compound  system  theory  remark  thermodynamic transition level ε(0/-1) relative to the valence band maximum of amorphous In3GaZn2O8 [eV]
interstitial-type H defect near the boundary of non-crystalline HfO2 on non-crystalline In3GaZn2O8  3.0 Å deep in the amorphous In3GaZn2O8 measured from interface #1, number of bonds: 1 to O for charge +1 e, 1 to Hf and 1 to Zn for charge -1 e  HISS  one site in one model; a metastable level in HSE06; its depth differs with its charge; the same calculation in HSE06 missed its lab check  1.64